| formula | space group | case | method | remark | result |
|---|---|---|---|---|---|
| Be2Mg3Se2Te3 | R3m | -1% biaxial strain in the (0001) plane | DFT (PBEsol) | - | theoretical band gap 1.3 eV |
| Au1 Cu9 Ni2 | P4/mmm | - | DFT (r2SCAN) | - | energy of formation 0.0 eV/atom |
| Mo1 S4 Se2 W2 | P-6m2 | - | hybrid DFT (HSE06) | doubtful: it includes the strain energy of another functional's geometry | energy of formation -0.8 eV/atom |
| Cd1 Mo3 | Pm-3n | - | r2SCAN+rVV10 | - | energy of formation 0.4 eV/atom |
| Al1 Ga1 Te2 | Cm | - | HSE06+D3 | - | volume 31 Å³/atom |
| Ag1 O6 Os1 Ta1 | P312 | (0001) biaxial strain, ε = -1% | OFR2 | - | density of states within about 0.2 eV of the Fermi level 0.339 states/eV per atom; spin polarisation near the Fermi level 71.71 %; largest spin moment on one atom 1.361 μB |
| Cd5 P1 Ru6 | Immm | at 5 GPa | MACE-MPA-0 (machine-learned potential) | - | volume 16 Å³/atom |
| Cd3 S3 Se2 Sn2 | Imm2 | - | DFT (r2SCAN) | - | energy of formation -0.5 eV/atom |